First-principles data

| Crystal | Case | Functional | WBO(Cd–O, ligand sulfuryl) | Wiberg bond order between Cd and coordinated water |
|---|---|---|---|---|
| aqueous [Cd(SO4)2(H2O)4]²⁻ | octahedral, singlet, ligand bound by 2 sulfuryl O; ligand, in any protonation state: sulfate | ωB97M-V/SMD//B3LYP-D4 with no outer waters | 0.12 | 0.10 |